Crystal & Symmetry & Method & Result & measured \\
\hline
Cs$_2$(NO$_3$)Cl (211) & No. 62 & r2SCAN+rVV10 & surface energy 0.3 J/m2 & - \\
HfO$_2$ & No. 60 & r2SCAN & electronic permittivity by r2SCAN 4.38 & HfO2 (phase not stated): electronic permittivity 4 (from refractive index squared) \\